Within GGA-PBEsol, the (1 0 0) Ga₂In₃As₃Sb₂ surface [Imm2] (8.6 Å film) is found to have an electron affinity of 4.0 eV. Within r²SCAN, a two-dimensional crystal of PtSnHfSe₆ is found to have an electron affinity of 4.9 eV. Within HSE, the (112̄0) NiGeO₃ surface [R3̄] (9.9 Å film) is found to have an electron affinity of 4.4 eV. Within r2SCAN+SOC, the (11-20) surface of Rb2LiAlF6 [P-3m1] (11.7 Å film) is found to have an electron affinity of 1.0 eV. Within GGA-PBEsol, the (0 1 0) GaCrAg₂F₈ surface [Cmmm] (11.4 Å film) is found to have an electron affinity of 4.7 eV. Within LDA, the (1 0 0) BiAs₃Se₆ surface [P2₁/m] (21.9 Å film) is found to have an electron affinity of 5.1 eV. Within LDA, Se replacing Te (Se_Te) in a sheet of tungsten ditelluride (7.14% Se) (remark: doubtful) is found to have an electron affinity of 3.9 eV. the (112̄0) Sr₂SbBr surface [R3̄m] (9.5 Å film) was studied in BEEF-vdW, where its electron affinity equals 3.2 eV. Within SOGGA, the (1 1 0) BiCuCa surface [F4̄3m] (4.7 Å film) is found to have an electron affinity of 2.8 eV. the (1 0 0) CdK₂Cl₄ surface [C2/m] (17.2 Å film) was studied in GGA-PBEsol, where its electron affinity equals 2.3 eV. the (112̄0) HgScRbBr₆ surface [P312] (7.1 Å film) was studied in HSEsol, where its electron affinity equals 4.1 eV. Within r²SCAN, neutral antisite S on the Te sublattice (S_Te) (next to 2 Mo and 1 W) in a sheet of MoWS₂Te₂ (36-atom cell) (remark: doubtful) is found to have an electron affinity of 3.4 eV.